DFT results

| Formula | Space group | Case | Functional | Electron affinity [eV] |
|---|---|---|---|---|
| (110)-oriented tetragonal ordered BaSe0.5Te0.5 surface | P4/mmm | 6.8-Å-thick slab | optB86b-vdW | 2.49 |